Cd₃Hg₂Se₂Te₃ (No. 160) by HISS => mean electron mass 0.07 m_e
TaNbRu₃ (No. 63) by LDA => volume 15.1 Å³/atom